Task: estimate the PBEsol on HSE06 geometries result for a defect pair of O replacing N and the F interstitial in wurtzite gallium mononitride in P6_3mc (charge +1, spin 1/2, about C1 symmetry, nucleus: Ga with 4 N at 1.94 Å, 1.94 Å from the atom with the most spin) (remark: this charge is never the stable one).
Answer: quadrupole coupling eQVzz/h of ⁶⁹Ga 13.9 MHz and net spin on the atom (in its Voronoi cell) -0.004 electrons

Q: What does DD-PBE0 on HSE06 geometries give for Cu on Ga's site in β-Ga2O3 in C2/m (charge 0, spin 1, on the Ga site with 6 O at a mean 2.00 Å, about Cs symmetry, nucleus: Ga with 6 O at 1.94 to 2.08 Å, 3.04 Å from the atom with the most spin, mean of 2 alike)?
A: The quadrupole coupling eQVzz/h of ⁶⁹Ga is 11.0 MHz and the net spin on the atom (in its Voronoi cell) is -0.001 electrons.

Q: What does PBEsol on HSE06 geometries give for a defect pair of Si replacing Ga and the F interstitial in InGaZnO4 (indium gallium zinc oxide) in P2/m (Ga and Zn ordered in rows, charge +1, spin 1/2, about C1 symmetry, nucleus: Ga with 5 O at 1.87 to 2.13 Å, 3.58 Å from the atom with the most spin) (remark: a lower, rearranged state exists)?
A: The quadrupole coupling eQVzz/h of ⁶⁹Ga is 5.56 MHz and the net spin on the atom (in its Voronoi cell) is 0.003 electrons.